- free-standing (001) slab of nonpolar orthorhombic (Pbcn) ZrO<sub>2</sub> with 6 cation layers, indices based on a 5.0 × 5.6 × 5.2 Å unit cell, bare surfaces: r²SCAN+rVV10 (remark: not checked against measurements; the Pbcn crystal isn't quite a minimum; the film left that phase as it relaxed, and what it became depends on the search) mean bond length of O bound to 2 cations (at the surface) 1.98 Å, mean Bader charge of O bound to 2 cations (at the surface) -1.21 e, mean bond length of O bound to 4 cations (at the surface) 2.28 Å, mean Bader charge of O bound to 4 cations (at the surface) -1.39 e
- isolated slab with 5 metal-atom layers built from bulk ferroelectric Pca21 HfO<sub>2</sub> in the (001) orientation, polar axis ∥ c, adsorbate-free, P+ and P− faces refer to the as-cut slab: r²SCAN+rVV10 (remark: not checked against measurements; the film left that phase as it relaxed, and what it became depends on the search) mean bond length of O bound to 2 cations (at the polarization's negative face) 2.01 Å, mean Bader charge of O bound to 2 cations (at the polarization's negative face) -1.27 e, mean bond length of O bound to 3 cations (at the polarization's negative face) 2.08 Å, mean Bader charge of O bound to 3 cations (at the polarization's negative face) -1.31 e
- m-Hf<sub>0.5</sub>Zr<sub>0.5</sub>O<sub>2</sub> (010) slab in vacuum (P21/c, 6 cation layers), clean slab, biaxial strain ε = -1.5%, Hf planes alternating with Zr planes: r²SCAN+rVV10 (remark: not checked against measurements) mean bond length of O bound to 2 cations (at the face with the lower vacuum level) 1.97 Å, mean Bader charge of O bound to 2 cations (at the face with the lower vacuum level) -1.24 e, mean bond length of O bound to 4 cations (at the face with the lower vacuum level) 2.21 Å, mean Bader charge of O bound to 4 cations (at the face with the lower vacuum level) -1.37 e